First-principles data

Zn2Hg2SSe2Te in Pmm2 by PBE0 (remark: doubtful: it includes the strain energy of another functional's geometry) => mixing energy relative to Hg₄SSe₂Te and Zn₄SSe₂Te in the Pmm2 structure 14.87 meV atom⁻¹
Mo₂GaC MAX phase in #194 by MACE-MPA-0 (machine-learned potential) => wavenumber of the lowest-lying optical phonon at the Brillouin zone centre (negative if imaginary) 56.90 cm^-1
Hf2CoZnGe2 in P3m1 by r2SCAN+rVV10 => atomic volume 15.8 Å³ per atom
InAlS₃ in #161, uniaxial [0001] strain of -4.5%, laterally clamped by LAK => calculated E_gap 2.96 eV